Crystal & System & Theory & Displacement of V from the lattice site [Å] \\
\hline
zincblende CSi & substitutional vanadium impurity at the C site, defect charge +1, spin moment 2 μ_B, off-center V in a vacancy-interstitial-like configuration & DFT-r2SCAN & 1.31 \\